Compound & Space group & System & Theory & Remark & Result \\
\hline
tetragonal ZrTiCo$_2$Cu$_2$In$_2$ & P$\bar{4}$m2 & (110) biaxial strain, ε = -1.6% & DFT-r2SCAN & without LO-TO splitting & ω$_{max}$(Γ) 248 cm-1 \\
cubic Ta$_2$CrRu & Fm$\bar{3}$m & - & DFT-HSE06 & - & DOS within ~0.2 eV of E$_F$ 0.197 states/eV per atom; ⟨v$_F$⟩ 4.732 10⁵ m/s \\
PdPtNi2GeSi & P4mm & - & DFT-PBEsol & - & V/N 12.9 A^3/atom \\
VRu2Zn & Fm-3m & at 10 GPa & HISS & - & V/N 12.5 A^3/atom \\
w-BN & P63mc & +1.12% shear strain between [1-100] and [11-20] & optPBE-vdW & - & E$_{strained}$ − E$_{unstrained}$ 0.936 meV per atom; tangential stress 4.417 GPa \\
Sc2NiIn & P4/mmm & - & DFT-PBEsol & - & ΔH$_f$ -0.51 eV/atom \\
monoclinic RbNaMgO$_2$ & C2/c & under an applied pressure of 5 GPa & DFT-PBEsol & - & V/N 14.7 A^3/atom \\
orthorhombic Hf$_2$TiAlC$_4$ & Pmmm & - & DFT-PBEsol & - & V/N 11.2 A^3/atom \\
LuRhF6 & R-3 & - & DFT-r2SCAN & doubtful: two programs disagree under PBEsol & reciprocal of the direction-averaged inverse hole effective mass 4.255 m_0 \\
rhombohedral Ni$_2$PdPt$_3$Sb$_6$ & R$\bar{3}$ & - & DFT (LDA) & - & DOS within ~0.4 eV of E$_F$ 0.507 states/eV per atom; mixing enthalpy with respect to P$\bar{3}$m1 NiPtSb$_2$ and P$\bar{3}$m1 PdPtSb$_2$ 9.609 meV per atom \\
InGeSb & Cm & on the lattice of InGeBi & BEEF-vdW & doubtful & DOS within ~0.2 eV of E$_F$ 0.627 states/eV per atom; ⟨v$_F$⟩ 7.874 10⁵ m/s \\
orthorhombic PbCdO$_2$ & Pnma & under an applied pressure of 8 GPa & DFT-PBEsol & - & minimum optical phonon frequency ω$_{min}$ at the Γ point (imaginary modes negative) 33.20 cm-1; mean electronic dielectric constant ε$_∞$ 8.045; directionally averaged long-wavelength refractive index 2.836 \\
monoclinic Ba$_2$Zn$_3$CdO$_6$ & C2 & - & DFT-r2SCAN & - & minimum optical phonon frequency ω$_{min}$ at the Γ point (imaginary modes negative) 62.43 cm-1 \\
tetragonal BaAg$_2$F$_8$ & I422 & - & DFT-PBEsol & - & CBM effective mass 3.93 m_0 \\
tetragonal Hf$_2$Sn & I4/mcm & - & DFT-HSE06 & - & DOS within ~0.2 eV of E$_F$ 0.252 states/eV per atom \\
orthorhombic CaPbZr$_2$O$_6$ & Imm2 & - & HSE06+BSE & - & n$_{BSE}$(589 nm) 2.453 \\